First-principles data

Q: What does rev-vdW-DF2//r²SCAN+rVV10 give for the etch step (*Si)GeH(OH)2 → *SiH + Ge(OH)2(g) (Ge(OH)2 leaving) on mono-H-terminated Si(111), one H per top-layer Si (periodic surface cell, 1.15 nm² in area) (remark: r2SCAN+rVV10 missed its lab check on barriers)?
A: The E_a is 1.59 eV and the reverse activation energy from the adsorbed products is 1.31 eV.

Task: estimate the rev-vdW-DF2//r²SCAN+rVV10 result for the reaction O-SiMe2(NMe2)* + MeOH → O-SiMe2(OMe)* + HNMe2 (co-reactant's ligand exchange; following O-H* + SiMe2(NMe2)2 → O-SiMe2(NMe2)* + HNMe2; the grafted Si is bonded to one O of the surface) on α-cristobalite SiO2(101) with 4.9 Q3 silanols (single Si-OH) per nm² (slab model with a 1.63 nm² lateral cell) (remark: r2SCAN+rVV10 missed its lab check on barriers; a higher saddle may lie on the way).
Answer: transition-state energy relative to the adsorbed state 1.23 eV and energy of the transition state above the separated reactants 0.48 eV